DFT results

Q: What does r2SCAN meta-GGA give for Sr2YTaO6 in I4/m?
A: The CBM effective mass is 0.84 mₑ.

Q: What does r2SCAN meta-GGA give for Sr2GeO4 in I4/mmm?
A: The CBM effective mass is 0.43 mₑ.

Q: What does r2SCAN+D4 give for CuHgSeBr in No. 51?
A: The CBM effective mass is 0.35 mₑ.

Q: What does r2SCAN meta-GGA give for Ca₂TiO₄ in No. 26?
A: The CBM effective mass is 0.86 mₑ.

Task: estimate the r2SCAN meta-GGA result for Na3La3Sn2Se8 in R3m.
Answer: CBM effective mass 0.37 mₑ

Q: What does r2SCAN+rVV10 give for BiPdNbO₅ in No. 6?
A: The CBM effective mass is 0.57 mₑ.

Q: What does r2SCAN meta-GGA give for ZrGeTe3Se in P21/m?
A: The CBM effective mass is 0.26 mₑ.

Q: What does r2SCAN meta-GGA give for Zn3(BO3)2 in C2/c?
A: The CBM effective mass is 0.46 mₑ.

Task: estimate the r2SCAN+rVV10 result for ThCoBi in F-43m.
Answer: CBM effective mass 0.49 mₑ

Q: What does r2SCAN meta-GGA give for α-Zr₂N₂S?
A: The CBM effective mass is 0.43 mₑ.

Task: estimate the r2SCAN+rVV10 result for BiOAt in No. 166.
Answer: CBM effective mass 0.32 mₑ

Task: estimate the r2SCAN meta-GGA result for SnSiO₄ in No. 141.
Answer: CBM effective mass 0.31 mₑ